Simulation summary

r2SCAN + transition-state theory with r2SCAN vibrations gives orthorhombic rhodium silicide (RhSi) [Pnma] (Si-rich by 0.2 at.%) (remark: this method missed its lab check on diffusion in compounds; a lower path may exist) an E_a(D_f.u., ∥ b, 300 °C) for net transport of whole formula units, non-tracer of 2.84 eV, a log10 D_b of whole formula units (D_b in cm²/s, net transport along b, not tracer) at 100 °C of -42.5, a log10 D_b of whole formula units (D_b in cm²/s, net transport along b, not tracer) at 300 °C of -29.1, a log10 D_b of whole formula units (D_b in cm²/s, net transport along b, not tracer) at 400 °C of -25.4, a D_0,b(formula unit), net transport, not tracer of 7e-05 cm²/s and a ΔV* of the net-transport diffusivity of whole formula units (not tracer), along b of 1.11 atomic volumes.
RPBE + transition-state theory with r2SCAN vibrations predicts that Mo5Si3 [I4/mcm] (0.2 at.% excess Si) (remark: the same calculation in r2SCAN missed its lab check on diffusion in compounds; a lower path may exist) has an E_a(D_f.u., ⊥ c, 300 °C) for net transport of whole formula units, non-tracer of 4.78 eV, a log10 D of whole formula units (D in cm²/s, net transport, not tracer) at 100 °C, perpendicular to the c axis of -65.0, a log10 D of whole formula units (D in cm²/s, net transport, not tracer) at 300 °C, perpendicular to the c axis of -42.7 and a log10 D of whole formula units (D in cm²/s, net transport, not tracer) at 400 °C, perpendicular to the c axis of -36.5.